Within r²SCAN+D3(BJ), a (100)-oriented tetragonal CaAg$_2$Zn$_2$ surface [I4/mmm, No. 139] (film thickness 6.3 Å) is found to have a density of states within about 0.2 eV of the Fermi level of 0.367 states/eV per atom. A (10$\bar{1}$0)-oriented film of Pd$_2$Ga$_2$Al (approximately 11 Å thick, indexed in the ordered unit cell, with Zn on the outermost Ga sites) was studied in HSE, where its density of states within about 0.2 eV of the Fermi level equals 0.350 states/eV per atom. a (100)-oriented monoclinic CuNiO$_2$ surface [C2/m, No. 12] (film thickness 4.8 Å) was studied in LDA, where its density of states within about 0.2 eV of the Fermi level equals 1.125 states/eV per atom and its largest spin moment on one atom equals 0.000 μB. Within GGA-PBEsol, a (110)-oriented tetragonal MgNb$_2$Rh$_3$ surface [P4/mmm, No. 123] (film thickness 4.1 Å) (remark: doubtful) is found to have a density of states within about 0.2 eV of the Fermi level of 0.866 states/eV per atom. tetragonal Ru$_2$IrSi$_3$ [P4/mmm, No. 123] was studied in r²SCAN, where its density of states within about 0.2 eV of the Fermi level equals 0.478 states/eV per atom. The (10-10) surface of TiRuP [P-62m] (5.4 Å film) was studied in r²SCAN, where its density of states within about 0.2 eV of the Fermi level equals 0.935 states/eV per atom. rhombohedral Ta$_4$C$_2$N [R$\bar{3}$m, No. 166] was studied in r²SCAN, where its density of states within about 0.2 eV of the Fermi level equals 0.292 states/eV per atom. a (110)-oriented tetragonal Hf$_3$Au$_5$ surface [P4/mmm, No. 123] (film thickness 7.4 Å) was studied in r²SCAN, where its density of states within about 0.2 eV of the Fermi level equals 0.577 states/eV per atom. Within rev-vdW-DF2+SOC, a (100)-oriented monoclinic CrAs$_2$ surface [C2/m, No. 12] (film thickness 3.8 Å) is found to have a density of states within about 0.2 eV of the Fermi level of 0.535 states/eV per atom, a largest spin moment on one atom of 1.902 μB and a largest orbital moment on one atom, in size of 0.005 μB. BaCuCrAs2 [I-4m2, no. 119] was studied in r²SCAN, where its density of states within about 0.2 eV of the Fermi level equals 0.385 states/eV per atom, its spin polarisation near the Fermi level equals 99.88 % and its largest spin moment on one atom equals 3.008 μB. tetragonal Zr$_2$AuZn [P4/mmm, No. 123] was studied in r²SCAN+SOC, where its density of states within about 0.2 eV of the Fermi level equals 0.932 states/eV per atom and its mean Fermi velocity equals 3.597 10⁵ m/s. Within HSE, the (11-20) surface of FeCo3 [R-3m] (6.2 Å film) is found to have a density of states within about 0.2 eV of the Fermi level of 0.194 states/eV per atom, a spin polarisation near the Fermi level of 15.14 % and a largest spin moment on one atom of 3.362 μB. a (11$\bar{2}$0)-oriented trigonal Ir$_7$Rh$_2$ surface [P$\bar{3}$1m, No. 162] (film thickness 9.4 Å) was studied in r²SCAN, where its density of states within about 0.2 eV of the Fermi level equals 1.129 states/eV per atom. a (101)-oriented tetragonal LaGa$_6$ surface [P4/nbm, No. 125] (film thickness 11.8 Å) was studied in GGA-PBEsol, where its density of states within about 0.2 eV of the Fermi level equals 0.349 states/eV per atom. a (100)-oriented tetragonal Fe$_4$Co$_3$ surface [I4/mmm, No. 139] (film thickness 5.6 Å) was studied in r²SCAN, where its density of states within about 0.2 eV of the Fermi level equals 0.647 states/eV per atom, its spin polarisation near the Fermi level equals -59.02 % and its largest spin moment on one atom equals 3.254 μB. a (010)-oriented monoclinic Y$_2$IrSi$_2$ surface [C2/m, No. 12] (film thickness 4.2 Å) was studied in GGA-PBEsol, where its density of states within about 0.2 eV of the Fermi level equals 0.782 states/eV per atom. a (110)-oriented tetragonal Rh$_4$NiIn$_5$ surface [P4/mmm, No. 123] (film thickness 8.8 Å) was studied in HSE, where its density of states within about 0.2 eV of the Fermi level equals 0.413 states/eV per atom. orthorhombic Rh$_3$In [Pmmn, No. 59] was studied in rMS-RPBEl, where its density of states within about 0.2 eV of the Fermi level equals 0.968 states/eV per atom. orthorhombic Ba$_2$CuO$_3$ [Immm, No. 71] was studied in HSE, where its density of states within about 0.2 eV of the Fermi level equals 0.087 states/eV per atom. a (010)-oriented orthorhombic MnBiO$_4$ surface [Cmmm, No. 65] (film thickness 13.5 Å) was studied in r²SCAN+rVV10, where its density of states within about 0.2 eV of the Fermi level equals 0.159 states/eV per atom, its spin polarisation near the Fermi level equals 94.06 % and its largest spin moment on one atom equals 3.128 μB. Within HSE, a (110)-oriented film of NbMo (≈9-Å-thick layer) is found to have a density of states within about 0.2 eV of the Fermi level of 0.695 states/eV per atom. a (10$\bar{1}$1)-oriented rhombohedral Ta$_2$NbIn$_2$Se$_6$ surface [R32, No. 155] (film thickness 15.2 Å) was studied in HSE, where its density of states within about 0.2 eV of the Fermi level equals 0.186 states/eV per atom. a (10$\bar{1}$0)-oriented hexagonal Ca$_3$AuIn$_3$Ge$_2$ surface [P$\bar{6}$2m, No. 189] (film thickness 6.3 Å) was studied in optB88-vdW, where its density of states within about 0.2 eV of the Fermi level equals 0.827 states/eV per atom. The (110) surface of Ni3Te2Se4 [C2/m] (7.2 Å film) was studied in LDA, where its density of states within about 0.2 eV of the Fermi level equals 0.648 states/eV per atom.